formula & case & functional & nearest-neighbour Cl–F distance, charge state +2 [angstrom] & nearest-neighbour Cl–F distance, charge state +1 [angstrom] & nearest-neighbour Cl–F distance, charge state 0 [angstrom] \\
\hline
rhombohedral AlF3 & Cl interstitial (Cl_i) & r²SCAN & 1.83 & 1.88 & 2.27 \\